{"compound": "orthorhombic ordered PbSe0.6Te0.4", "space_group": "Immm", "system": "P = 2 GPa", "method": "r2SCAN", "remark": "without LO-TO splitting", "top zone-centre optical mode [1/cm]": 145}
{"compound": "tetragonal In4TiN5", "space_group": "I-4m2", "method": "r2SCAN", "remark": "without LO-TO splitting", "top zone-centre optical mode [1/cm]": 582}